Computed values

vdW-DF2 run on rhombohedral AgNCO (space group R3m) finished: calculated minimum direct band gap = 1.701 eV